Simulation summary

## gas-phase reaction Sn(NMe2)3(OH) → Sn(NMe2)3 + OH
a collision-limit estimate on CCSD(T)//PBE0-D3(BJ) results
remark: not checked against measurements
upper-limit estimate of log10(k∞ / s⁻¹) at T = 200 °C: -22.8
upper-limit estimate of log10(k∞ / s⁻¹) at T = 300 °C: -15.8
upper-limit estimate of log10(k∞ / s⁻¹) at T = 400 °C: -10.9

## RhF6 + Si2H6 → RhHF5 + SiH3SiH2F (gas-phase ligand exchange)
ωB97X-D3(BJ) results
length of the new silicon–fluorine bond in the second reaction product: 1.61 angstrom
MBO(Si–F) for the new bond in the second product: 1.06
Hirshfeld partial charge on Si at the reaction center of the second product: 0.33 e

## Ta-doped anatase TiO2 (4 Ta on Ti sites and 1 Ti vacancy per 16 formula units), lowest arrangement found, stress-free, space group C2, the ideal anatase cell's axes a ≤ b, single domain at 0 K and fixed strain
DFT (LDA) results
remark: the same calculation in r2SCAN+rVV10 missed its lab check; functionals disagree on whether it's polar; the cell is polar, so this may be a frozen ferroelectric's response
large-signal permittivity along b over ±1 MV/cm: 66.3
b-axis induced polarization at E = 1 MV/cm (stiffer bias polarity): 5.78 μC/cm2
energy storage density at 1 MV/cm along b, in the stiffer direction: 2.77 J/cm³
field-induced polarization at 1 MV/cm along b in the softer sense: 5.78 μC/cm2
ESD at 1 MV/cm along b (softer bias polarity): 2.78 J/cm³

## solid B3N3H6 (SMILES B1NBNBN1), molecular crystal, space group P43212, 4 formula units per primitive cell
rev-vdW-DF2 results
density: 1.180 g cm⁻³
lattice constant a: 5.289 Å
lattice constant c: 16.204 Å
lowest Γ-point optical phonon wavenumber: 44 cm⁻¹

## amorphous In-Ga-Zn oxide (In:Ga:Zn = 2:3:1), In atom (neighbours O at 2.12, 2.13, 2.15, 2.21 and 2.24 Å; nearest metal Ga at 3.05 Å; 2.33 Å from the defect) at an O vacancy (charge +1; the missing O was bonded to 2 In and 2 Ga; nearest metals Ga at 1.9 Å, In at 2.3 Å, Ga at 2.5 Å, In at 2.8 Å and In at 3.6 Å)
HSE06 on r2SCAN geometries results
remark: not checked against measurements; a learned potential made the glass; it may ionize in a larger cell; this method's Ga and In couplings were 30 to 70% too small in two measured radicals; the isotropic part lacks core polarization; this form is never the stable one in HSE06
¹¹⁵In isotropic hyperfine coupling constant: 346 MHz
smallest-magnitude principal value of the ¹¹⁵In hyperfine tensor: 332 MHz
intermediate-magnitude principal value of the ¹¹⁵In hyperfine tensor: 333 MHz
A_max(¹¹⁵In) (hyperfine principal value of largest magnitude): 374 MHz

## In-site-doped InP (F-43m) with 7.3×10²⁰ Mg atoms per cm³ (3.7% of that sublattice), periodic array of neutral dopants, at the undoped r2SCAN+rVV10 lattice, no spin-orbit coupling
HSE06 on r2SCAN geometries results
remark: this method missed its lab check
increase in the optical absorption threshold energy: 0.400 eV
optical m* for p-type carriers: 0.514 m_0
unscreened plasma frequency: 1.40 eV

## Ru(0001), with a quarter layer of O in hcp hollows (2×2), after adsorbing 15.9 F per nm², removal of one surface atom as RuF4(g), 1.01 nm² cell
rev-vdW-DF2//r2SCAN+rVV10 results
remark: not checked against measurements; a rebuilt layer, which a real surface needn't reach; an upper bound
removal energy at the easiest site found, with any ligands taken from the surface: 1.65 eV

## clean (100) surface of TiN, surface N atom (bonded to 5 Ti, and to Zr of the adsorbate; 0.1 Å above the adsorbate-free surface's top heavy atom) beside intact adsorbed Zr(NMe2)4, coverage 0.86 per nm²
RPBE ΔSCF on r2SCAN+rVV10 geometries results
remark: its lab check passed, but had no case like this
BE(N 1s) relative to the Fermi edge with single-line experimental calibration: 397.18 eV
N 1s binding energy shift relative to the substrate peak: -0.04 eV

## AlN, complex of an Al vacancy defect and a N vacancy defect, charge +3, spin 3/2, about Cs symmetry
r2SCAN on HSE06 geometries results
remark: a state with opposed spins is lower; the ground state is unsure
N↑ − N↓ summed over all Al atoms: 0.02 electrons
N↑ − N↓ summed over all N atoms: 2.98 electrons

## clean a-HfO2, reaction Hf* + NbF5(g) → [1 Nb in Hf's place, with 1 F adsorbed]* + HfF4(g) at a top Hf atom (originally bonded to 5 O), 1.19 nm² cell
HSE06-D3(BJ)//r2SCAN+rVV10 results
remark: not checked against measurements; one patch of a glass that a learned potential made
reaction energy for the conversion step: -1.38 eV

## reaction MoO2Cl2(g) + 3/2 HCHO(g) → Mo(s) + 3/2 CO2(g) + 2 HCl(g) + 1/2 H2O(g)
ωB97M-V with measured sublimation enthalpies results
remark: this method missed its lab check
reaction enthalpy at 298 K: -1.79 eV

## OsAl (space group Pm-3m), V_Os–C complex, C next to 2 Al and 3 Os, including the vacancy's formation, C taken from diamond, removed Os referred to the pure element
PBEsol on rescaled r2SCAN geometries results
remark: not checked against measurements
energy of solution ΔE_sol (ZPE not included): 2.85 eV